Formula	Case	Functional	Remark	Average Sb-Cl bond distance [Å]	Average Sb-C bond distance [Å]	Closest approach of antimony and chlorine atoms in different molecules [Å]	Closest approach of antimony and fluorine atoms in different molecules [Å]	Shortest F···F contact between neighboring molecules [Å]
solid C4ClF10Sb (SMILES FC(F)(F)[C](F)(F)[Sb]([Cl])[C](F)(F)C(F)(F)F)	P21/c molecular crystal with 4 formula units in the primitive unit cell	rev-vdW-DF2	the crystal's bond lengths may be wrong, to judge by measurements	2.481	2.302	2.97	3.22	2.71